Q: What does r2SCAN+rVV10 give for LiScGeS4 [Cmcm, no. 63]?
A: The calculated density is 2.93 g/cm^3, the signed distance to the hull of all other phases (positive above) is 91 meV/atom and the cohesive energy (E_coh) is 4.41 eV per atom.